At the DFT-PBE level, ordered Sc₀.₈In₀.₂N [Immm] (ε_biax = -1.6% in the (010) plane) shows a calculated energy band gap of 0.63 eV.